When TaW3Si8 (space group Pmmm, no. 47) (biaxial ε∥ = +3%, (001) plane) is calculated with WC, the theoretical E_gap is 0.00 eV.
When TiWAl2Ni2 (space group Imm2) is calculated with RPBE (remark: doubtful: it includes the strain energy of another functional's geometry), the heat of formation is -0.36 eV per atom.